According to optB86b-vdW, rhombohedral intermetallic Ta$_{3}$Mo$_{3}$Pt$_{2}$ (R32, #155) has a formation energy of -0.3 eV per atom. At the r2SCAN meta-GGA level, orthorhombic magnesium cadmium zinc telluride MgCd$_{2}$Zn$_{2}$Te$_{5}$ (Imm2, #44) shows a formation energy of -0.7 eV per atom.